r2SCAN+rVV10 predicts that hexagonal AsTeY2 (P6_3/mmc, No. 194) has a mean atoms-in-molecules (AIM) basin volume for Y of 16.3 Å³, a mean atoms-in-molecules (AIM) basin volume for As of 34.1 Å³ and a mean atoms-in-molecules (AIM) basin volume for Te of 40.2 Å³.